Calculations on Mg₂SO in P4/mmm (biaxial ε∥ = +1%, (001) plane) with GW (G0W0@PBE) yield a calculated bandgap energy of 4.6 eV.
In experiments on unstrained PbI2 (P-3m1), the band gap is 2.4 eV (approximate). Calculations on 2H-PbI2 in P-3m1 (-2.25% biaxial strain in the (0001) plane, other dimensions held) with GW (G0W0@LDA) yield a calculated bandgap energy of 3.0 eV.